formula & space group & functional & mean Bader basin volume (Cs) [Å³] & mean Bader basin volume (Hg) [Å³] & mean Bader basin volume (Sn) [Å³] & mean Bader basin volume (Cl) [Å³] \\
\hline
Cl₄Cs₂Hg₂Sn & I4/mmm, no. 139 & r2SCAN+rVV10 & 36.3 & 31.8 & 20.8 & 31.7 \\